RPBE//rev-vdW-DF2 gives the elementary step CH3C(O)CC(CH)O* + O* → CH2C(O)CC(CH)O* + OH* on Mo(110) an activation barrier with respect to the separately adsorbed reactants of 1.61 eV. RPBE//rev-vdW-DF2 gives c-[C(CHCH2)CCCHCH]* + O* → c-[C(CHCH)CCCHCH]* + OH* on Ru(10-15) an activation barrier with respect to the separately adsorbed reactants of 1.81 eV.